Simulation summary

HISS run on MgZn3STe3 in #38, V_Mg^0, 32-atom supercell finished: computed widest gap near the Fermi level = 0.935 eV, computed gap between filled and empty levels = 0.000 eV, net spin moment of the cell = 2 μB, largest spin moment on one atom = 0.287 μB
LDA run on Na5BrI4(001) slab in #139, 15.8 Å thin film finished: ionization potential = 6.36 eV
HSE06 run on Ru3NiAl6 in #38 finished: density of states within about 0.4 eV of the Fermi level = 0.237 states/eV per atom
LDA run on Nb5Te4(101) slab in #87, 3.4 Å thin film finished: work function = 4.35 eV
HSE06 run on Ti5WRu6(001) slab in #71, 12.9 Å thin film finished: density of states within about 0.2 eV of the Fermi level = 0.503 states/eV per atom
r2SCAN run on Nb12MoAl3 in #47, Hg_Al (site 1 of 2), site fraction 1/6 finished: substitution energy = 1.04 eV
LDA run on Ga2SnBi2 in #139, Pb_Sn, site fraction 1/5 (remark: doubtful: it includes the strain energy of another functional's geometry) finished: substitution energy = -0.10 eV
r2SCAN+SOC run on Ta3WMo8 in #1, Ti_Mo (site 1 of 8), site fraction 1/16 finished: density of states within about 0.4 eV of the Fermi level = 0.501 states/eV per atom
SOGGA run on La3Au8Al3 in P-1, neutral Au vacancy (site 3 of 4), 28-atom cell, from the pure elements (remark: doubtful: it includes the strain energy of another functional's geometry) finished: formation energy = 1.88 eV
PBEsol run on Ir2CoAl, thin film exposing the (11-20) face, thickness ≈ 8 Å, Cu substituted for the outermost Al finished: net magnetic moment = 0.36 μB per atom
r2SCAN run on In2GaN3 in P31m, neutral Ga vacancy, 36-atom cell (remark: doubtful: two programs disagree under PBEsol) finished: net spin moment of the cell = 3.001 μB, largest spin moment on one atom = 0.550 μB
r2SCAN+rVV10 run on Hf4TiSSe9 in #8, 2D sheet, layer count 2 finished: electron affinity = 5.40 eV
DD-PBE0 run on Hg2OCl in #2, Cd_Hg (2-fold site), site fraction 1/16 finished: computed widest gap near the Fermi level = 2.782 eV, computed gap between filled and empty levels = 2.782 eV
r2SCAN+SOC run on Au3InSb2 in I4/mmm, (100) surface, 5.9 Å film finished: work function = 4.56 eV
PBEsol run on ZnSn2 in #225, Sn_i^0, 24-site supercell, μ_Sn at the Sn-rich limit (remark: doubtful) finished: formation energy = 1.43 eV
PBEsol run on Ti5NbRu6 in #71 finished: elastic Debye temperature = 483.8 K
HSE06 run on LaYInGa, thin film exposing the (110) face, thickness ≈ 8 Å, Tl substituted for the outermost In finished: density of states within about 0.2 eV of the Fermi level = 0.887 states/eV per atom
HSE06 run on T′-phase La2CuO4, Si_Cu, site fraction 1/5 finished: density of states within about 0.4 eV of the Fermi level = 0.058 states/eV per atom
HISS run on orthorhombic perovskite NaCoF3(001) slab, 10.7 Å thin film (remark: not the ground state) finished: largest spin moment on one atom = 2.758 μB
PBEsol run on Zn3Al(11-20) slab in #166, 7.0 Å thin film finished: work function = 4.22 eV
r2SCAN run on β-Ga2O3 in #12, Ni_Ga (6-fold site), x_Ni = 12.5% finished: lattice constant a = 12.11 Å, lattice constant b = 3.045 Å, lattice constant c = 5.821 Å, mean distance from the doped site to its 6 nearest neighbours = 1.975 Å, change in volume per atom = -0.922 %
PBEsol run on Ba2Ag4SnGe3 in #115, Ge_i^0, 30-atom supercell, elemental reference states (remark: doubtful) finished: formation energy = 1.26 eV
LDA run on Pd3S2(0001) slab in #155, 10.3 Å thin film (remark: doubtful: it includes the strain energy of another functional's geometry) finished: surface energy = 1.07 J/m²
HSE06 run on Ru2SbAsS2 in #4 finished: mean distance from As to its 4 nearest neighbours = 2.417 Å, mean distance from Sb to its 4 nearest neighbours = 2.557 Å